First-principles data

Calculations on CuSnTm (P6_3/mmc) with r²SCAN yield a V/N of 20.9 Å³/atom.